crystal & symmetry & system & method & remark & result \\
\hline
titanium monosilicide & Cmmm, #65 & +1% biaxial strain in the (001) plane & PBE & without LO-TO splitting & maximum zone-center phonon frequency (no LO-TO splitting) 350 1/cm \\
C40 tantalum disilicide & - & -1.5% uniaxial strain along [1-100] & r2SCAN & - & electronic density of states near the Fermi level (within about 0.2 eV) 0.337 states/eV per atom; strain energy 3.917 meV/atom; tension-positive uniaxial stress -5.816 GPa \\